rev-vdW-DF2 run on PFO* dissociation to PO* + F* at the (100) surface of rhodium finished: phosphorus-fluorine distance in the activated complex (bond being broken) = 2.24 Å, TS imaginary mode frequency with a frozen slab (absolute value) = 153 cm-1, q_Bader(ads) at the TS = -0.38 e, zero-point energy contribution to the forward activation barrier = -0.04 eV
PBEsol run on Ti diffusion along the Σ17 (530)[001] symmetric tilt grain boundary in bcc Mo (remark: the same calculation in r2SCAN missed its lab check; may depend on the cell's width) finished: Ti interstitial(cy) migration barrier along [35̄0] = 1.83 eV
r²SCAN+rVV10 run on alpha-cristobalite SiO₂ (101) surface carrying 4.9 × 10¹⁴ single silanols/cm², band of the antisymmetric Si-O stretch of O bonded to two Si (one mode per cell) at the reacting site after the step O-H* + SiMe3(OEt) → O-SiMe2(OEt)* + CH4, 1.6 nm² supercell (remark: not checked against measurements; the product may have lower forms) finished: infrared band strength per cell for out-of-plane polarisation = 330 km/mol
DD-PBE0 on HSE06 geometries run on HfO2 (Pca21), Si on Hf's site next to Si on Hf's site, charge +1, spin 1/2, about C1 symmetry, nucleus: Hf with 7 O at 2.09 to 2.26 Å, 3.71 Å from the atom with the most spin (remark: a lower, rearranged state exists; the electron may be partly the host's own; the isotropic part lacks core polarization) finished: isotropic component of the ¹⁷⁷Hf hyperfine tensor = -4.20 MHz, dipolar ¹⁷⁷Hf hyperfine coupling constant T (A∥ = a_iso + 2T) = 0.23 MHz